DFT results

Task: estimate the DFT-r2SCAN result for monoclinic AgLa3O6 (#10).
Answer: average Bader charge of Ag 1.10 e, average Bader charge of La 2.13 e and average Bader charge of O -1.25 e

Task: estimate the DFT-r2SCAN result for Eu4Re6O19 (I23).
Answer: average Bader charge of Eu 1.95 e, average Bader charge of Re 2.38 e and average Bader charge of O -1.16 e

Task: estimate the DFT-r2SCAN result for triclinic Zn7Ni2Ba2 (#2).
Answer: average Bader charge of Ba 1.19 e, average Bader charge of Ni -0.52 e and average Bader charge of Zn -0.19 e

Task: estimate the DFT-r2SCAN result for tetragonal Ga3NbSc4 (#140).
Answer: average Bader charge of Sc 1.41 e, average Bader charge of Nb 0.03 e and average Bader charge of Ga -1.89 e

Q: What does DFT-r2SCAN give for Ba2Mg7 (R-3m)?
A: The average Bader charge of Ba is 1.00 e and the average Bader charge of Mg is -0.29 e.

Task: estimate the r²SCAN+rVV10 result for orthorhombic AuAsTe (#46).
Answer: average Bader charge of Au -0.22 e, average Bader charge of As 0.11 e and average Bader charge of Te 0.11 e

Q: What does DFT-r2SCAN give for tetragonal Mg4Ba2GeSi3 (#115)?
A: The average Bader charge of Ba is 1.20 e, the average Bader charge of Mg is 1.50 e, the average Bader charge of Ge is -1.47 e and the average Bader charge of Si is -2.31 e.

Task: estimate the DFT-r2SCAN result for orthorhombic Ag2RuLa5 (#55).
Answer: average Bader charge of La 1.03 e, average Bader charge of Ru -2.05 e and average Bader charge of Ag -1.56 e

Q: What does DFT-r2SCAN give for orthorhombic Ga3PdHf4 (#25)?
A: The average Bader charge of Hf is 1.46 e, the average Bader charge of Pd is -1.85 e and the average Bader charge of Ga is -1.32 e.

Q: What does r²SCAN+rVV10 give for Fr2K3H5 (C2/m)?
A: The average Bader charge of Fr is 0.75 e, the average Bader charge of K is 0.78 e and the average Bader charge of H is -0.77 e.

Q: What does DFT-r2SCAN give for tetragonal MgO (#136)?
A: The average Bader charge of Mg is 1.73 e and the average Bader charge of O is -1.73 e.

Q: What does DFT-r2SCAN give for CsCd13 (Fm-3c)?
A: The average Bader charge of Cs is 0.67 e and the average Bader charge of Cd is -0.05 e.

Task: estimate the DFT-r2SCAN result for cubic Ir2TaLi (#225).
Answer: average Bader charge of Li 0.84 e, average Bader charge of Ta 1.68 e and average Bader charge of Ir -1.26 e

Task: estimate the r²SCAN+rVV10 result for rhombohedral RhPt3Te8 (#166).
Answer: average Bader charge of Pt -0.44 e, average Bader charge of Rh -0.18 e and average Bader charge of Te 0.19 e

Q: What does r²SCAN+rVV10 give for orthorhombic La5C2Br9 (#62)?
A: The average Bader charge of La is 1.85 e, the average Bader charge of C is -1.34 e and the average Bader charge of Br is -0.73 e.

Task: estimate the DFT-r2SCAN result for monoclinic Ga8Pd3Sr3 (#12).
Answer: average Bader charge of Sr 1.32 e, average Bader charge of Pd -0.93 e and average Bader charge of Ga -0.15 e

Task: estimate the r²SCAN+rVV10 result for Tl4YAc3S8 (R-3m).
Answer: average Bader charge of Tl 0.59 e, average Bader charge of Y 2.04 e, average Bader charge of Ac 2.05 e and average Bader charge of S -1.32 e

Q: What does DFT-r2SCAN give for tetragonal ZnNiY2C (#123)?
A: The average Bader charge of Y is 1.63 e, the average Bader charge of Ni is -0.31 e, the average Bader charge of Zn is -1.32 e and the average Bader charge of C is -1.63 e.

Task: estimate the DFT-r2SCAN result for monoclinic V2NpNa3Se6 (#12).
Answer: average Bader charge of Na 0.86 e, average Bader charge of Np 1.86 e, average Bader charge of V 1.37 e and average Bader charge of Se -1.19 e

Task: estimate the DFT-r2SCAN result for BaAgAu2Ga2 (P-3m1).
Answer: average Bader charge of Ba 1.33 e, average Bader charge of Ag 0.05 e, average Bader charge of Au -1.00 e and average Bader charge of Ga 0.31 e

Q: What does DFT-r2SCAN give for LaCo3Ni2 (P6/mmm)?
A: The average Bader charge of La is 1.39 e, the average Bader charge of Co is -0.20 e and the average Bader charge of Ni is -0.40 e.

Task: estimate the r²SCAN+U result for tetragonal Ru2CuO6 (#136).
Answer: average Bader charge of Cu 1.29 e, average Bader charge of Ru 2.10 e and average Bader charge of O -0.91 e

Task: estimate the r²SCAN+rVV10 result for trigonal TcNaCsBr6 (#163).
Answer: average Bader charge of Cs 0.88 e, average Bader charge of Na 0.87 e, average Bader charge of Tc 1.46 e and average Bader charge of Br -0.53 e

Task: estimate the DFT-r2SCAN result for CsRb3Hg2Pb2 (Pm).
Answer: average Bader charge of Cs 0.66 e, average Bader charge of Rb 0.70 e, average Bader charge of Hg -0.54 e and average Bader charge of Pb -0.85 e

Q: What does DFT-r2SCAN give for trigonal Ga7ZnAg4 (#164)?
A: The average Bader charge of Ag is -0.17 e, the average Bader charge of Zn is 0.06 e and the average Bader charge of Ga is 0.09 e.

Task: estimate the DFT-r2SCAN result for monoclinic Mo3Y2Ge4 (#14).
Answer: average Bader charge of Y 1.58 e, average Bader charge of Mo 0.25 e and average Bader charge of Ge -0.97 e

Task: estimate the r²SCAN+U result for tetragonal MnNa2CsO4 (#121).
Answer: average Bader charge of Cs 0.83 e, average Bader charge of Na 0.89 e, average Bader charge of Mn 1.96 e and average Bader charge of O -1.14 e

Q: What does DFT-r2SCAN give for tetragonal Rh3Ti2Mg (#123)?
A: The average Bader charge of Mg is 1.58 e, the average Bader charge of Ti is 1.50 e and the average Bader charge of Rh is -1.53 e.

Task: estimate the DFT-r2SCAN result for rhombohedral Na2ZnC2O6 (#148).
Answer: average Bader charge of Na 0.89 e, average Bader charge of Zn 1.47 e, average Bader charge of C 2.36 e and average Bader charge of O -1.33 e

Q: What does r²SCAN+rVV10 give for RbAc2AgS4 (Cmcm)?
A: The average Bader charge of Rb is 0.83 e, the average Bader charge of Ag is 0.26 e, the average Bader charge of Ac is 2.05 e and the average Bader charge of S is -1.30 e.

Task: estimate the r²SCAN+U result for triclinic Pu2Ba3NaO9 (#1).
Answer: average Bader charge of Na 0.87 e, average Bader charge of Ba 1.60 e, average Bader charge of Pu 2.56 e and average Bader charge of O -1.20 e

Task: estimate the DFT-r2SCAN result for tetragonal Ga4ZrSc2 (#139).
Answer: average Bader charge of Sc 1.40 e, average Bader charge of Zr 1.33 e and average Bader charge of Ga -1.03 e